| compound | symmetry | case | functional | result | expt. |
|---|---|---|---|---|---|
| monoclinic Sr7In3O2 | P2/m | Bi atom occupying an In lattice site (next to 2 In and 10 Sr), 1 in 6 | SCAN+rVV10 | average DOS within approximately ±0.4 eV of the Fermi level 0.410 states/eV per atom | - |
| Ti2TaIr | P4/mmm | (110) surface, 6.5 Å film | PBEsol | electron work function 4.42 eV | - |
| rhombohedral AlBAs2 (11-20) | R3m | 3.7 Å film | HSE06 | calculated band gap 1.75 eV | - |
| hexagonal Ni3Pt | P63/mmc | - | r²SCAN | net magnetization 0.71 μB per atom | Ni0.75Pt0.25 (alloy): saturation moment per atom 0.44 μB |